First-principles data

Q: What does LDA give for the (100) surface of Ni2AuZn (space group Pmmn) (4.2 Å film)?
A: The density of states within about 0.2 eV of the Fermi level is 1.446 states/eV per atom.